formula; system; method; remark; net Rh growth per cycle (400 °C) [atoms/nm²]
deposition of rhodium on Rh(111) by thermal ALD cycles of cyclopentadienyl(1,5-cyclooctadiene)rhodium/NH3/H2; doses: 10 Pa for 2 s then 100 Pa for 10 s then 100 Pa for 10 s, with 5 s purges, cod: 1,5-cyclooctadiene; a mean-field microkinetic model on optB88-vdW//rev-vdW-DF2 (worse than guessing on published processes); "this model missed its lab check; the model has no sink for the precursor's carbon, so any that stays limits growth; self-limited growth"; 1.4